DFT results

When orthorhombic Ru2Co2NiAl5 in Amm2 is calculated with r²SCAN+rVV10, the density of states within about 0.2 eV of the Fermi level is 0.260 states/eV per atom, the spin polarisation near the Fermi level is 9.46 % and the largest spin moment on one atom is 0.435 μB.
When monoclinic Ag3Sn4 in C2/m is calculated with HLE17, the density of states within about 0.2 eV of the Fermi level is 0.393 states/eV per atom.
We ran DFT-HSE06 on the (010) surface of Mo2SiGe3 in Cm (8.2 Å film) and found that its density of states within about 0.2 eV of the Fermi level is 0.540 states/eV per atom.
When orthorhombic Zr2InN in Cmcm is calculated with DFT-HSE06, the density of states within about 0.2 eV of the Fermi level is 0.443 states/eV per atom.
We ran HSEsol on a (010)-oriented monoclinic Ti4CN3 surface in P2/c (slab thickness = 12.0 Å) and found that its density of states within about 0.2 eV of the Fermi level is 0.274 states/eV per atom.
We ran DFT-HSE06 on the (100) surface of Ta3NbV in C2/m (6.6 Å film) and found that its density of states within about 0.2 eV of the Fermi level is 1.013 states/eV per atom.
When a (100)-oriented film of CoPt2Ni (~9 Å slab cut parallel to {110} of the tetragonal parent structure, with Ru occupying the outermost Pt sites) is calculated with DFT-PBEsol, the density of states within about 0.2 eV of the Fermi level is 1.531 states/eV per atom, the spin polarisation near the Fermi level is -20.73 % and the largest spin moment on one atom is 1.940 μB.
We ran DFT-HSE06 on a (100)-oriented tetragonal ThIrSi3 surface in I4mm (slab thickness = 6.4 Å) and found that its density of states within about 0.2 eV of the Fermi level is 0.439 states/eV per atom.
When a (100)-oriented tetragonal Sc4CNO2 surface in I4/mmm (slab thickness = 6.7 Å) is calculated with DFT-r2SCAN, the density of states within about 0.2 eV of the Fermi level is 0.210 states/eV per atom.
We ran DFT-PBEsol on a (100)-oriented tetragonal IrNi4 surface in I4/m (slab thickness = 8.4 Å) and found that its density of states within about 0.2 eV of the Fermi level is 1.681 states/eV per atom, its spin polarisation near the Fermi level is -24.46 % and its largest spin moment on one atom is 0.708 μB.
When CaMgAuAl in C2/m is calculated with r²SCAN+rVV10, the density of states within about 0.2 eV of the Fermi level is 0.405 states/eV per atom.
We ran optB88-vdW on a (100)-oriented tetragonal FeIr2Rh surface in I-4m2 (slab thickness = 7.5 Å) and found that its density of states within about 0.2 eV of the Fermi level is 1.248 states/eV per atom, its spin polarisation near the Fermi level is 0.58 % and its largest spin moment on one atom is 3.055 μB.
When a (10-11)-oriented rhombohedral CoCu surface in R-3m (slab thickness = 6.4 Å) is calculated with DFT-PBEsol, the density of states within about 0.2 eV of the Fermi level is 0.836 states/eV per atom, the spin polarisation near the Fermi level is -59.12 % and the largest spin moment on one atom is 1.689 μB.
When a (001)-oriented monoclinic AgInSn3 surface in C2/m (slab thickness = 11.6 Å) is calculated with DFT (LDA), the density of states within about 0.2 eV of the Fermi level is 0.399 states/eV per atom.
We ran DFT-PBEsol on a (0001)-oriented film of NiCu2Al2 (slab thickness of about 10 Å, surface indexed in the ordered cell) and found that its density of states within about 0.2 eV of the Fermi level is 0.623 states/eV per atom.
We ran PBEsol+SOC on Co3Al in Fm-3m and found that its density of states within about 0.2 eV of the Fermi level is 1.201 states/eV per atom, its largest spin moment on one atom is 1.649 μB and its largest orbital moment on one atom, in size is 0.091 μB.
We ran DFT-PBEsol on a (100)-oriented tetragonal HfTiTa2Ge2 surface in I4mm (slab thickness = 5.7 Å) and found that its density of states within about 0.2 eV of the Fermi level is 1.203 states/eV per atom.
We ran mBEEF on a (101)-oriented tetragonal NbRu3Ge2 surface in P4/mmm (slab thickness = 8.6 Å) and found that its density of states within about 0.2 eV of the Fermi level is 0.542 states/eV per atom.
When the (010) surface of Ti3Ru in Cmcm (4.4 Å film) is calculated with r²SCAN+rVV10+SOC, the density of states within about 0.2 eV of the Fermi level is 1.254 states/eV per atom.
We ran DFT-r2SCAN on a (100)-oriented orthorhombic CuBiO3 surface in Pnma (slab thickness = 9.9 Å) and found that its density of states within about 0.2 eV of the Fermi level is 0.466 states/eV per atom.
We ran SOGGA on CuAl2Se4 in I-42m and found that its density of states within about 0.2 eV of the Fermi level is 0.495 states/eV per atom.
When rhombohedral MgIr2Zn6 in R-3m is calculated with DFT-HSE06, the density of states within about 0.2 eV of the Fermi level is 0.201 states/eV per atom.
We ran DFT-r2SCAN on a (010)-oriented orthorhombic Ta5Co surface in Cmmm (slab thickness = 13.3 Å) and found that its density of states within about 0.2 eV of the Fermi level is 0.957 states/eV per atom.
We ran DFT-PBEsol on a (11-20)-oriented hexagonal ZrNb3N4 surface in P-6m2 (slab thickness = 4.5 Å) and found that its density of states within about 0.2 eV of the Fermi level is 0.793 states/eV per atom.
When a (10-11)-oriented film of VB2 (≈8-Å-thick layer) is calculated with DFT-r2SCAN, the density of states within about 0.2 eV of the Fermi level is 0.333 states/eV per atom.
When a (100)-oriented tetragonal SrPdSb surface in I4_1md (slab thickness = 4.5 Å) is calculated with DFT-r2SCAN (remark: doubtful), the density of states within about 0.2 eV of the Fermi level is 0.509 states/eV per atom.
When a (11-20)-oriented rhombohedral Ni3Si4 surface in R-3m (slab thickness = 9.0 Å) is calculated with MVS, the density of states within about 0.2 eV of the Fermi level is 0.346 states/eV per atom.
We ran DFT-PBEsol on the (100) surface of AuSnSb2 in Cmmm (5.9 Å film) (remark: doubtful) and found that its density of states within about 0.2 eV of the Fermi level is 0.487 states/eV per atom.
We ran r²SCAN+rVV10 on tetragonal NiAuIn4 in P4/mmm and found that its density of states within about 0.2 eV of the Fermi level is 0.344 states/eV per atom.
We ran HISS on the (101) surface of Nb4VGa3 in I4/mcm (11.1 Å film) and found that its density of states within about 0.2 eV of the Fermi level is 0.556 states/eV per atom.
We ran DFT-r2SCAN on a (11-20)-oriented rhombohedral CaIrGaAl surface in R3m (slab thickness = 4.3 Å) and found that its density of states within about 0.2 eV of the Fermi level is 0.510 states/eV per atom.
We ran DFT-HSE06 on a (110)-oriented tetragonal AgSn surface in I4/m (slab thickness = 22.5 Å) and found that its density of states within about 0.2 eV of the Fermi level is 0.298 states/eV per atom.